First-principles data

Calculations on Hf_Ti in ordered Zr0.5Ti0.5N in P4/mmm, tetragonal (1/8 substitution) with DFT (PBEsol) (remark: doubtful) yield an energy of substitution of -0.42 eV.
Calculations on a freestanding sheet of HfPtS4 in P2/m, monoclinic (1-layer) with DFT (PBEsol) yield an electron affinity of 5.26 eV.